First-principles data

Formula; Case; Method; Remark; Transition level above valence band of SnO (0/-2) [eV]
regular Sn-Al bond with added 2 F near the interface of amorphous Al2O3 on SnO(001); 0.7 Å into the SnO from interface 1; r2SCAN+rVV10; "one site in one model; one charge is only metastable; the same calculation in HSE06 missed its lab check"; 0.13